At the LAK on r2SCAN geometries level, a Zn atom (bonded to 4 O; 2.64 Å from the defect) at an O vacancy (charge 0; the missing O was bonded to 1 Ga and 3 Zn; nearest metals Zn at 1.7 Å, Zn at 1.8 Å, Ga at 1.8 Å, Zn at 2.6 Å and In at 3.4 Å) in amorphous InGaZnO4 (remark: such values missed their lab check; a learned potential made the glass) shows an electric quadrupole interaction constant C_Q(⁶⁷Zn) of -23.1 MHz.